r²SCAN on HSE06 geometries gives a complex of calcium incorporated on the gallium sublattice and zinc incorporated on the gallium sublattice (CaGa–ZnGa) in β-Ga₂O₃ (charge -1, spin 1/2, on the Ga site with 4 O at a mean 1.84 Å and the Ga site with 6 O at a mean 2.00 Å, about C1 symmetry, nucleus: O with 3 Ga at 1.86 to 1.98 Å, 2.98 Å from the atom with the most spin) a quadrupole coupling eQVzz/h of ¹⁷O of 5.37 MHz and a net spin on the atom (in its Voronoi cell) of 0.030 electrons. TASK gives an O vacancy near the interface of nitrided SiO2 on Si0.75Ge0.25(110) strained to Si (at a depth of 3.4 Å in amorphous SiO₂ from interface 1, 2-fold coordinated by Si) (remark: one site in one model; shallow levels aren't counted) a stable charge across the gap of Si0.75Ge0.25 of 0.00 e. LAK ΔSCF on r²SCAN geometries predicts that an O atom (neighbours Ga at 2.02 Å (which has 5 O), Ga at 2.04 Å (5 O), In at 2.17 Å (5 O), In at 2.24 Å (5 O); 2.66 Å from the defect) at an O vacancy holding one H (charge -1; as H on metal; the missing O was bonded to 3 In and 1 Ga; nearest metals Ga at 1.8 Å, In at 2.2 Å, In at 2.4 Å, In at 2.7 Å and Ga at 2.8 Å) in non-crystalline In-Ga oxide of metal composition In:Ga = 1:2 (remark: not checked against measurements; a learned potential made the glass; metals trap two of the electrons, and in HSE06 such forms are almost never as stable as charge +1; includes a lasting rearrangement of the glass; without the cell's charged background, about 0.2 eV higher per unit of positive charge) has a core-level O 1s binding-energy shift (relative to its element's mean in the defect-free film) of 0.42 eV. HSE06 on r²SCAN+rVV10 geometries gives a monolayer of MgCl₂ stacked on an identically oriented SnS₂ monolayer in the AbC BcA arrangement (bottom-up stacking notation, uppercase anions, strained into a commensurate 1×1 cell) (remark: not checked against measurements) a valence band maximum relative to the vacuum above (at 0.28 of the way from Γ to M) of -7.317 eV, a share of the valence band maximum on layer 1 from the bottom of 100 %, a share of the valence band maximum on layer 2 from the bottom of 0.00 %, a conduction band minimum relative to the vacuum above (at M) of -4.870 eV, a share of the conduction band minimum on layer 1 from the bottom of 100 % and a share of the conduction band minimum on layer 2 from the bottom of 0.00 %. RPBE//r²SCAN+rVV10 gives the removal of one surface atom as RuI3(g) on initially clean Ru(0001) after adsorption of 7.9 I atoms per nm² (0.76 nm² slab cell) (remark: not checked against measurements; an upper bound) a removal energy (at the easiest site found, with any ligands taken from the surface) of 2.45 eV. ωB97X-D3(BJ) gives the vapor-phase conversion of ZrH₃F and SiH₄ into ZrH₄ and SiH₃F by exchange of ligands a reaction entropy at 298 K and 1 bar of -0.2 J/(mol K) and a zero-point contribution to the reaction enthalpy of -2.6 kJ/mol. rev-vdW-DF2 gives the reaction Mo(acac)3* → Mo(CH3C(O)CC(CH3)O)(acac)2* + H* on Mo(110) precovered with 14.3 Zn per nm² (1.75 nm² cell, acac: acetylacetonate) (remark: this method missed its lab check on clean surfaces' barriers; the clean surface was searched harder than the layer; it binds differently on the clean surface) an energy of the transition state less that on the clean surface, both relative to the gas of 7.28 eV. r²SCAN+rVV10 predicts that one triplet O2 molecule in As₂Se₃ glass (at the saddle point of the hop through one cell's limiting aperture, centered 1.95 Å from the closest atom of the undeformed glass, nearest contact O–As 2.74 Å) (remark: a learned potential made the glass; the search can miss sites where the gas takes an electron or reacts; the top is approximate, as no saddle converged) has a Bader charge of the molecule of -0.21 e, a share of the free molecule's spin that stays on it of 0.90, a bond length in the molecule of 1.242 Å, a largest displacement of an atom of the glass of 1.20 Å and a strain energy of the glass of 0.60 eV. HSE06 on r²SCAN geometries predicts that vacancy-mediated migration of tungsten in hexagonal tantalum nitride TaN (P6̄2m, #189) (substituting for Ta, as a complex with a vacant Ta site) (remark: not checked against measurements; a lower path may be missing; a hybrid on so coarse a k-mesh is unreliable in a metal; activation energies built on it missed their lab check) has a migration barrier (within the (001) plane) of 4.57 eV. HSE06 on r²SCAN geometries predicts that an O atom (bonded to 3 In at 2.14 to 2.18 Å) in non-crystalline In-Zn oxide of metal composition In:Zn = 2:1 (pristine, quenched model 7) (remark: such values missed their lab check; a learned potential made the glass) has a quadrupole coupling C_Q of ¹⁷O of 4.60 MHz. r²SCAN+rVV10 gives a Cl atom (bonded to Ga of the surface) of reacted Si2Cl6 (split into Cl5Si2 (on As) and Cl (on Ga)) on bare GaAs(110) (coverage 0.74 per nm²) (remark: other products may be lower) a bond length Cl-Ga (to the surface) of 2.20 Å and a height above the adsorbate-free surface's top heavy atom of 1.6 Å. r²SCAN on r²SCAN+rVV10 geometries gives the reaction Ta-O + H2S → Ta-SH + H-O of one molecule with one Ta-O bond in Ta₂O₅ glass (local geometry of one bond selected for a low transition state: length 2.01 Å, Ta–O–Ta angles involving it 100° and 141°, 5 O nearest neighbours at the attacked Ta, 3 Ta at the leaving O) (remark: not checked against measurements; a learned potential made the glass; the search is unsure in glasses with a metal) an energy of the molecule beside the bond before it reacts (relative to the free gas and the empty glass) of 0.39 eV. r²SCAN+rVV10 predicts that polar o-HfO₂ co-doped on the cation sublattice with Ca (3.12%) and Nb (6.25%) (no applied stress, Hf₂₉Nb₂CaO₆₄ quasirandom supercell (one configuration), homogeneous reversal via polar-spacer layer interchange) has a mean travel of the anions relative to the cations of 0.575 Å and an effective charge of an anion over its travel of -1.96 e. HSE06 predicts that Mg on Hf's site next to N on O's site in HfO2 (Pca21) (charge +2, spin 1/2, on the O site with 3 Hf at a mean 2.10 Å, about C1 symmetry, nucleus: O with 1 N at 1.36 Å, 2 Hf at 2.24 to 2.39 Å and 1 Mg at 2.36 Å, 1.36 Å from the atom with the most spin) (remark: the electron may be partly the host's own) has a net p spin on the atom (in its PAW sphere) of 0.096 electrons. harmonic transition-state theory on optB88-vdW//rev-vdW-DF2 predicts that the reaction HI* → H* + I* on Ir(111) precovered with 1.9 hfac per nm² (1.61 nm² cell, hfac: hexafluoroacetylacetonate) (remark: the same calculation in rev-vdW-DF2 missed its lab check on clean surfaces' barriers; any barrier to entering the layer is left out; the saddle is mainly another motion than the bond's breaking) has a log10 of the reaction probability per collision from the gas (300 °C, if the layer doesn't block it) of 0.0. HSE06 gives a complex of aluminum incorporated on the zirconium sublattice and an oxygen vacancy (AlZr–VO) in m-O₂Zr (charge +2, spin 1/2, on the O site with 3 Zr at a mean 2.09 Å, about C1 symmetry, nucleus: O with 1 Al at 1.86 Å and 1 Zr at 2.15 Å, with the most spin) an isotropic ¹⁷O hyperfine coupling a of -52.3 MHz, an axial ¹⁷O hyperfine coupling b (A∥ = a + 2b) of -125 MHz, a quadrupole coupling eQVzz/h of ¹⁷O of -12.7 MHz, a field-gradient asymmetry η of 0.22, a net spin on the atom (in its Voronoi cell) of 0.818 electrons and a net s spin on the atom (in its PAW sphere) of 0.013 electrons.